Computed values

Within rev-vdW-DF2, CF2 on clean TiC(100) (coverage 0.82 per nm², intact) is found to have a shortest bond from adsorbate C to surface Ti of 2.16 Å. Within r2SCAN, titanium diffusion along the Σ5 (210)[001] symmetric tilt grain boundary in fcc rhodium (remark: this method missed its lab check) is found to have an energy of the substitutional Ti above the most stable state of Ti there of 0.00 eV, an energy of the pair of substitutional Ti and a vacancy on Rh sites above the most stable state of Ti there of 1.04 eV and an energy of the Ti interstitial or interstitialcy above the most stable state of Ti there of 1.06 eV. an extra La atom in amorphous Zr2Al2O7 (charge +3, mean over cells) was studied in r2SCAN+rVV10 on r2SCAN geometries (remark: not checked against measurements; a learned potential made the glass; a lower path may be missing), where its barrier to migrate 10 Å from its lowest site equals 6.07 eV. the reaction SiH(CH3)3* → SiH(CH3)2* + CH3* on Ru(0001) precovered with 11.8 F per nm² (1.02 nm² cell) was studied in optB88-vdW//rev-vdW-DF2 (remark: the same calculation in rev-vdW-DF2 missed its lab check on clean surfaces' barriers; only an estimate, as no saddle converged; the clean surface's value is doubtful), where its energy of the transition state less that on the clean surface, both relative to the gas equals 0.47 eV. the reaction Mo((CH3)3CN)2(N(CH3)2)2(g) + 2 SiH3CH3(g) → MoSi2(s) + 2 (CH3)3CNH2(g) + 2 CH3NCH2(g) + C2H4(g) + 3 H2(g) was studied in ωB97M-V with measured sublimation enthalpies and rev-vdW-DF2's formation energy of the solid (remark: this method missed its lab check), where its reaction enthalpy at 298 K equals -0.68 eV. Within harmonic transition-state theory on optB88-vdW//rev-vdW-DF2, EtCp elimination from Al(CH3CH(CH2)CH3)2(EtCp)* to Al(CH3CH(CH2)CH3)2* + EtCp* on the Al-terminated NiAl(100) slab (remark: the same calculation in rev-vdW-DF2 missed its lab check on barriers; a bond is so stretched that an adsorbate may be little more than its pieces; an adsorbate's ring lies on the surface, and has nearly left its metal; the path may not begin at the reactant's pose; further bonds break past the saddle) is found to have a log10 of the forward rate constant in s⁻¹ (200 °C) of 5.7, a log10 of the forward rate constant in s⁻¹ (300 °C) of 7.0 and a log10 of the forward rate constant in s⁻¹ (400 °C) of 7.9. Within r2SCAN+rVV10, Ca/Hf co-doped SrTiO3 perovskite (6 Ca replacing Sr and 6 Hf replacing Ti per 8 f.u.) (one quasi-random cell, stress-free, space group P1) (remark: not checked against measurements) is found to have a mean bond length of Ti of 1.954 Å, a shortest bond of Ti of 1.834 Å, an effective coordination number of Ti of 5.4, a largest displacement of Ti from its ideal site of 0.14 Å and a largest displacement of O from its ideal site of 0.67 Å. An O atom (bonded to 2 Ga and 1 Zn; 2.62 Å from the defect) at an O vacancy with one H 3.5 Å away (charge -1; as H on metal; the missing O was bonded to 1 Ga and 3 Zn; the metals nearest to the vacant site are Zn at 1.5 Å, Ga at 1.7 Å, Zn at 2.0 Å, In at 3.3 Å and Ga at 3.5 Å) in amorphous phase of In-Ga-Zn-O with 3:2:1 cation stoichiometry was studied in LAK on r2SCAN geometries (remark: such values missed their lab check; a learned potential made the glass; metals trap two of the electrons, and in HSE06 such forms are almost never as stable as charge +1), where its quadrupole coupling C_Q of ¹⁷O equals 4.33 MHz. A Ga atom (with a share of the trapped electrons; neighbours O at 1.88, 1.89 and 1.93 Å; nearest metal Zn at 2.51 Å; 1.76 Å from the defect) at an O vacancy (charge 0; the missing O was bonded to 2 In and 1 Ga; nearest metals Zn at 1.5 Å, Ga at 1.8 Å, In at 2.2 Å, In at 2.4 Å and In at 3.7 Å) in amorphous phase of In-Ga-Zn-O with 1:2:1 cation stoichiometry was studied in r2SCAN (remark: such values missed their lab check; a learned potential made the glass), where its quadrupole coupling C_Q of ⁷¹Ga equals 16.0 MHz and its field-gradient asymmetry η equals 0.66. An O atom (bonded to 1 Ga and 3 Zn; 3.40 Å from the defect) at interstitial H (charge -1; as H on metal; nearest metals Zn at 1.7 Å, Ga at 1.7 Å, Ga at 2.8 Å, Ga at 3.0 Å and Ga at 3.4 Å) in amorphous Ga-Zn oxide (Ga:Zn = 2:1) was studied in HSE06 on r2SCAN geometries (remark: such values missed their lab check; a learned potential made the glass; usually not the lowest form at this charge), where its quadrupole coupling C_Q of ¹⁷O equals 2.17 MHz. the reaction Si3H8* → SiH3SiH2* + SiH3* on Si-terminated CoSi2(111) precovered with 9.0 Cl per nm² (1.12 nm² cell) was studied in harmonic transition-state theory on RPBE//rev-vdW-DF2 (remark: the surface itself rearranges; may include a further rebuilding of the surface; only an estimate, as no saddle converged), where its log10 of the reaction probability per collision from the gas (300 °C, if the layer doesn't block it) equals -42.4. Within HSE06 ΔSCF on r2SCAN geometries, Ti_{Si}-F_{C} in 4H-silicon carbide (space group No. 186) (4H polytype, charge +3, on the C site with 4 Si at 1.88 to 1.90 Å and the Si site with 4 C at 1.88 to 1.89 Å, atom: F with 3 Si at 1.92 to 2.36 Å and 1 Ti at 2.02 Å, part of the defect) (remark: such values missed their lab check, which had only other elements) is found to have a core-level F 1s binding-energy shift (relative to F on C's site at charge +1) of 1.52 eV. Within r2SCAN on r2SCAN+rVV10 geometries, the reaction Si-O + H2 → Si-H + H-O of one molecule with one Si-O bond in amorphous phase of Al2SiO5 (at one 1.64 Å bond picked as typical, with the attacked Si bonded to 4 O, and the leaving O to 1 Si and 2 Al at angles of 128° and 132° to the bond) (remark: not checked against measurements; a learned potential made the glass; the search is unsure in glasses with a metal) is found to have an energy of the molecule beside the bond before it reacts (relative to the free gas and the empty glass) of 0.20 eV. the reaction Ru(dmbd)(CO)* → Ru(CO)* + dmbd* on Al/Ru-terminated RuAl(110) (dmbd: 2,3-dimethylbutadiene) was studied in harmonic transition-state theory on optB88-vdW//rev-vdW-DF2 (remark: the same calculation in rev-vdW-DF2 missed its lab check on barriers; close to its periodic image, so may depend on the cell's size), where its log10 of the forward rate constant in s⁻¹ (200 °C) equals 2.9, its log10 of the forward rate constant in s⁻¹ (300 °C) equals 4.6, its log10 of the forward rate constant in s⁻¹ (400 °C) equals 5.8 and its log10 of the backward rate constant in s⁻¹ (300 °C, per site at unit coverages) equals 9.6. Within r2SCAN molecular dynamics, the recoil ejection of HfF from the surface of reconstructed bare monoclinic HfO2(001) with 11.4 nm⁻² of O sites then each taken by 2 F (kick along the outward normal to the group HfF as a whole with ligands that it shared with its neighbours, which has 3 Hf-O, 3 Hf-F and 1 F-Hf bonds to the surface and whose Hf lies 1.41 Å below the highest atom, 1.06 nm² cell at 0 K, one trajectory after a recoil of 22.13 eV) (remark: may be off, as the trajectory didn't conserve energy well) is found to have an angle of its flight from the normal (as the HfF4 comes clear) of 32 degrees, a kinetic energy of its lateral motion (as the HfF4 comes clear) of 0.66 eV, a kinetic energy of its rotation and vibration (as the HfF4 comes clear) of 2.62 eV, a kinetic energy of the slab (as the HfF4 comes clear) of 3.82 eV and a largest displacement in the slab (as the HfF4 comes clear) of 5.43 Å. a Si dangling bond with two Si and one O back-bonds near the SiO2/Si(001) interface (model 3) (0.7 Å into the Si from interface 2, total charge 0, reaction: Si• + H2O → Si-OH + H) was studied in LC-ωPBE (remark: one path at one site in one model; the bonds that change differ from those named; the released atom ends up bonded, not free; only one step of a longer route, starting from an intermediate; not checked against measurements), where its energy of the transition state relative to the neutral dangling bond alone and H2O in the gas equals 1.37 eV. Within HSE06 ΔSCF on r2SCAN+rVV10 geometries, a surface Zn atom (bonded to 5 O, and to Cl of the adsorbate; 1.0 Å below the adsorbate-free surface's top heavy atom) beside intact adsorbed BCl3 on hydroxylated (0001) surface of wurtzite ZnO with 5.6 bridging OH groups per nm² (coverage 0.92 per nm²) (remark: its lab check passed, but had no case like this; the slab has an unscreened polarization field; the slab's own field lowers the top's lines by roughly 0.2 eV against the substrate's; its calibration, in a metal, may not carry over; at best metastable, as a reacted form is lower; a bond of the surface opens) is found to have a core-level Zn 2p3/2 binding energy (from the vacuum level of the adsorbate-free surface, calibrated to one measured line) of 1024.08 eV. Within PBEsol, H_1 on Mo(211) (remark: the same calculation in r2SCAN+rVV10 missed its lab check on barriers) is found to have a hopping diffusion barrier in the easiest direction of 0.326 eV and a hopping diffusion barrier in the second easiest direction of 0.400 eV. the (-201) surface of θ (C2/m) Al2O3 (with water at a chemical potential of -1.0 eV from a free molecule's energy at 0 K, lowest termination found) was studied in r2SCAN+rVV10 (remark: this method missed its lab check), where its surface energy equals 0.75 J/m². Within r2SCAN+rVV10, chromium-doped GaN, hexagonal BN-like polymorph with planarity enforced, 16.7% cation-site doping (stress-free, one quasi-random Ga40Cr8N48 cell) is found to have a mean Bader charge of Ga of 1.71 e, a mean Bader charge of Cr of 1.60 e and a mean Bader charge of N of -1.69 e. Within collision theory for hard spheres 5 Å across, the exchange reaction WHCl4(g) + BH3(g) → WH2Cl3(g) + BH2Cl(g) (remark: not checked against measurements; no saddle was found, and the real rate may be far lower) is found to have a log10 of an upper bound on the rate constant in cm³ molecule⁻¹ s⁻¹ (100 °C, high-pressure limit) of -9.2, a log10 of an upper bound on the rate constant in cm³ molecule⁻¹ s⁻¹ (200 °C, high-pressure limit) of -9.2, a log10 of an upper bound on the rate constant in cm³ molecule⁻¹ s⁻¹ (300 °C, high-pressure limit) of -9.1 and a log10 of an upper bound on the rate constant in cm³ molecule⁻¹ s⁻¹ (400 °C, high-pressure limit) of -9.1. Within HISS, a Ge dangling bond (backed by three Ge) near the interface of GeO2 on Ge(111) (0.9 Å into the Ge from interface 2, total charge 0, reaction: Ge• + H2 → Ge-H + H) (remark: one path at one site in one model; the released atom ends up bonded, not free; not checked against measurements) is found to have a forward barrier of 1.39 eV, a reverse barrier of 0.77 eV and a reaction energy (final less initial state) of 0.62 eV. Interstitial S in TaN (space group P-62m) (another low site, S takes a site of N and pushes that atom out, S next to 5 Ta and 3 N, host N displaced off the lattice sites, 0.20 Å from the nearest ideal N site) was studied in RPBE on rescaled r2SCAN geometries (remark: not checked against measurements; the small cell strains the interstitial, raising its energy), where its relative energy (above r2SCAN's most stable site, which has S next to 5 Ta and 6 N, host N displaced off the lattice sites; without zero-point energy) equals 0.01 eV. Zn on Ga's site next to interstitial F in wurtzite GaN (space group P63mc) (charge -1, spin 1/2, about Cs symmetry, nucleus: N with 4 Ga at 1.94 to 1.96 Å, 2.76 Å from the atom with the most spin) was studied in DD-PBE0 on HSE06 geometries, where its isotropic ¹⁴N hyperfine coupling a equals 12.9 MHz, its axial ¹⁴N hyperfine coupling b (A∥ = a + 2b) equals 4.13 MHz, its quadrupole coupling eQVzz/h of ¹⁴N equals 0.20 MHz and its net spin on the atom (in its Voronoi cell) equals 0.075 electrons.